First-principles data

1. K<sub>2</sub>SiAs<sub>2</sub> (No. 72): PBEsol calculated widest gap near the Fermi level 0.975 eV, calculated gap between filled and empty levels 0.975 eV
2. ScPbIO<sub>6</sub> (No. 149), neutral native Sc interstitial (Sc<sub>i</sub>), 27-atom cell: r2SCAN calculated widest gap near the Fermi level 1.030 eV, calculated gap between filled and empty levels 0.384 eV
3. Rb<sub>3</sub>PoH (No. 166), neutral vacant H site (VH), 35-atom cell: r2SCAN+D3(BJ)-ATM calculated widest gap near the Fermi level 1.601 eV, calculated gap between filled and empty levels 0.604 eV
4. alpha-boron (No. 166): LDA calculated widest gap near the Fermi level 1.467 eV, calculated gap between filled and empty levels 1.467 eV; vs measured: B (phase not stated): band gap = 1.55 eV (298 K)
5. ordered Mg<sub>0.25</sub>Cd<sub>0.75</sub>Se (No. 156), S-on-Se substitution (SSe) (site 1 of 4), 1 in 16: r2SCAN calculated widest gap near the Fermi level 1.462 eV, calculated gap between filled and empty levels 1.462 eV
6. Sb<sub>2</sub>AsS<sub>2</sub> (No. 12), Pt-on-Sb substitution (PtSb) (3-fold site), 1 in 12: HSE06+D3(BJ) calculated widest gap near the Fermi level 0.209 eV, calculated gap between filled and empty levels 0.000 eV
7. ordered In<sub>0.25</sub>Ga<sub>0.5</sub>Al<sub>0.25</sub>P (No. 82), neutral vacant Al site (VAl), 40-atom cell: HSE06 calculated widest gap near the Fermi level 1.424 eV, calculated gap between filled and empty levels 0.507 eV, net spin moment of the cell 3 μB, largest spin moment on one atom 0.279 μB
8. Cs<sub>4</sub>H<sub>3</sub>Br (No. 47), neutral vacant Cs site (VCs) (site 1 of 3), 32-atom cell: r2SCAN calculated widest gap near the Fermi level 3.054 eV, calculated gap between filled and empty levels 0.000 eV
9. ScSbSe<sub>3</sub>, Cd-on-Sb substitution (CdSb) in a sheet, 1 in 4: r2SCAN+rVV10 calculated widest gap near the Fermi level 1.233 eV, calculated gap between filled and empty levels 0.000 eV
10. ordered Ba<sub>0.5</sub>Sr<sub>0.5</sub>Ga<sub>2</sub>O<sub>4</sub> (No. 44), Pb-on-Ga substitution (PbGa), 1 in 8: r2SCAN0 (remark: doubtful) calculated widest gap near the Fermi level 2.380 eV
11. K2InBiBr6 (R3), Sb substituting for Bi, 1 in 4: evGW0@PBEsol calculated widest gap near the Fermi level 2.955 eV, calculated gap between filled and empty levels 2.955 eV
12. Tl<sub>2</sub>CrFeF<sub>6</sub> (No. 139), neutral Li at an interstitial site (Li<sub>i</sub>), 30-atom cell: MN15 (remark: doubtful) calculated widest gap near the Fermi level 2.943 eV, calculated gap between filled and empty levels 0.000 eV